hybrid DFT (HSE06) gives Ca on Al's site next to Si on Al's site in wurtzite AlN (P63mc) (in its lowest form at each charge) (remark: not checked against measurements) an ε(+1/0) − E_VBM at ΔV/V = -1.5% (hydrostatic) of 0.677 eV, an ε(+1/0) − E_VBM at ΔV/V = +1.5% (hydrostatic) of 0.669 eV, a CTL (+1/0) referenced to the valence band edge, -2% in-plane biaxial strain on (001) of 0.881 eV, a CTL (+1/0) referenced to the valence band edge, +2% in-plane biaxial strain on (001) of 0.461 eV, an ε(+1/0) − E_VBM for the lowest-energy orientation under [100] uniaxial stress at -1% strain of 0.716 eV and an ε(+1/0) − E_VBM for the lowest-energy orientation under [100] uniaxial stress at +1% strain of 0.635 eV.
ωB97X-D3(BJ) predicts that the reactant complex of the gas-phase ligand exchange CoCp2 + Al(CH3)3 → Co(CH3)Cp + Al(CH3)2Cp (doublet) has a ΔS(298 K, 1 bar) relative to separated reactants of -163.3 J/(mol K), a Hirshfeld group charge Q of the atoms originating from the first reactant of 0.25 e and a sum of atomic spin populations over the first reactant of 0.98.
optB88-vdW//rev-vdW-DF2 gives the reaction TiBr₄(g) + 3 SiH₃CH₃(g) → TiSi(s) + 2 SiBr₂(g) + 3 H₂(g) + 3 CH₄(g) (remark: this method missed its lab check, putting depositions too far uphill) a ΔE_elec of reaction of 2.30 eV, a free energy of reaction, ΔG_r, at 200 °C and a partial pressure of 1 bar for each gas of 0.04 eV, a free energy of reaction, ΔG_r, at 300 °C and a partial pressure of 1 bar for each gas of -0.42 eV and a free energy of reaction, ΔG_r, at 400 °C and a partial pressure of 1 bar for each gas of -0.87 eV.
ωB97M-V//ωB97X-D3(BJ) gives the gas-phase dissociative electron attachment e⁻ + Hf(OMe)3(OSiMe3) → Hf(OMe)3⁻ + OSiMe3 (remark: not checked against measurements) a 0 K thermochemical limit for the reaction of 5.66 eV.